DFT results

According to r²SCAN+rVV10, the etch step (*O)Si(OH)3 + H2O(g) → *OH + Si(OH)4(g) (H2O breaking the last Si-O back bond; once the site has reacted with 2 H2O) on a-SiO$_2$ slab carrying 1.4 free OH per nm² of surface (at the silicon atom originally bound to oxygen at 1.61, 1.63, 1.63 and 1.63 Å, with the 1.63 Å bond being cleaved, 1.45 nm² slab model) (remark: one patch of a glass that a learned potential made; one site of one small amorphous model; the reference surface relaxed to a lower form; the surface is metastable, as it has a lower form) has a highest occupied level of the slab (after the step, with any gaseous product gone, relative to vacuum) of -7.44 eV, a lowest unoccupied level of the slab (after the step, with any gaseous product gone, relative to vacuum) of -1.77 eV and a change in the cell's outward dipole (after the step, with any gaseous product gone, from the surface before the step) of 0.30 e Å.